Simulation summary

With transition-state theory on rev-vdW-DF2//r²SCAN+rVV10, we obtain for the reaction O-H* + MoO2Cl2 → O-MoO2Cl* + HCl at a full inhibitor layer of 2,2,6,6-tetramethyl-3,5-heptanedione (enol) (bound by Hthd + OH* → C11H19O2* + H2O; 1.4 per nm²), less one molecule per cell, on amorphous SiO2 with 4.1 OH/nm² (1.45 nm² cell, gas at 10 Pa) (remark: not checked against measurements; one patch of a glass that a learned potential made; the slab has a lower form; with estimated vibrations) a Arrhenius activation energy of the reaction from the adsorbed state (400 °C) of 0.57 eV, a log10 of the rate constant of the reaction from the adsorbed state in s⁻¹ (400 °C) of 8.9, a log10 of the reverse rate constant in s⁻¹ (400 °C) of 9.9, a Arrhenius activation energy of desorption of the gaseous product (400 °C) of 0.39 eV, a log10 of the rate constant of desorption of the gaseous product in s⁻¹ (400 °C) of 12.8 and a log10 of the reaction probability per collision (400 °C) of -3.1.

Calculations on the reaction BuCCH → C6H9* + H* (by C-H scission, opening one of the surface's Si-N bonds; BuCCH = 1-hexyne) on NH2/NH-terminated amorphous Si3N4 (4.3 NH2/nm², 4.3 NH/nm²) (1.16 nm² cell, gas at 10 Pa) with transition-state theory on optB88-vdW//r²SCAN+rVV10 (remark: r2SCAN+rVV10 missed its lab check on sticking probabilities; its edge-sharing tetrahedra may be unusually reactive; one patch of a glass that a learned potential made; the slab has a lower form) yield a Arrhenius activation energy of the reaction from the adsorbed state (250 °C) of 1.63 eV, a log10 of the rate constant of the reaction from the adsorbed state in s⁻¹ (250 °C) of -3.6, a log10 of the reverse rate constant in s⁻¹ (250 °C) of -0.4 and a log10 of the forward rate per site in s⁻¹, ignoring the reverse reaction (250 °C) of -9.0.

With transition-state theory on r²SCAN+rVV10, we obtain for the reaction Hf(NMe2)4 → C8H23HfN4* + H* (by C-H scission; Hf(NMe2)4 = tetrakis(dimethylamido)hafnium) at a full inhibitor layer of 3-hexyne (bound by hexyne → C6H9* + ½ H2; 3.2 per nm²), less one molecule per cell, on bare Ru(0001) (1.57 nm² cell, gas at 10 Pa) (remark: not checked against measurements; with estimated vibrations) a Arrhenius activation energy of the reaction from the adsorbed state (250 °C) of 0.72 eV, a log10 of the prefactor of the reaction from the adsorbed state in s⁻¹ (250 °C) of 8.6, a log10 of the rate constant of the reaction from the adsorbed state in s⁻¹ (250 °C) of 1.7, a log10 of the reverse rate constant in s⁻¹ (250 °C) of 7.2 and a log10 of the reaction probability per collision (250 °C) of -11.8.